Simulation summary

According to r²SCAN, interstitial As at the perfect 60° dislocation in Si (space group Fd-3m) (Burgers vector 1/2⟨110⟩, line along ⟨110⟩, glide plane (111), core structure: glide set, with a 5/7 ring and its core atoms paired along the line, one defect per 15.4 Å of line) has a nearest-neighbor distance of As in bulk, q = 0 of 2.26 angstrom, a Löwdin atomic charge on As in the bulk (q = 0) of -0.04 e, a Hirshfeld moment on the As atom in the bulk crystal (q = 0) of 0.35 μ_B and a ΔV_rel (bulk, q = 0) of 19.9 Å3.
At the r²SCAN level, As_Ga at the As core of the vacancy-type Frank partial in gallium arsenide (space group F-43m, no. 216) (b = 1/3⟨111⟩, line direction ⟨110⟩, stacking fault on (111), lowest-energy core structure found, one defect per 16.0 Å of dislocation line) shows a nearest-neighbor distance of As in bulk, q = +1 of 2.55 angstrom, a Löwdin atomic charge on As in the bulk (q = +1) of 0.22 e and a Hirshfeld moment on the As atom in the bulk crystal (q = +1) of 0.07 μ_B.